monoclinic tridymite (SiO2) (Cc), interstitial C / DFT (r2SCAN) (remark: with one O atom pushed out of its site, with the framework broken) / binding energy of one added C atom: -4.36 eV